Calculated properties

## ScCe6O12 (0001) (R-3)
r2SCAN results
WF: 3.53 eV

## Sc2Si (210) (Pnma)
r²SCAN+rVV10 results
WF: 3.77 eV

## Sc3SiN (Cmcm), (011) surface
r2SCAN results
WF: 3.23 eV

## HfZr2C2 (C2/c), (131) surface
r2SCAN results
WF: 3.50 eV

## Al2La3O7 (001) (I4/mmm)
r2SCAN results
WF: 2.81 eV

## MnNiAl2 (P4/mmm), (102) surface
r2SCAN results
WF: 4.72 eV

## Rh2Sn (Pnma), (013) surface
r²SCAN+rVV10 results
WF: 4.80 eV

## Ti6CSe2 (40-1) (C2/m)
r2SCAN results
WF: 3.87 eV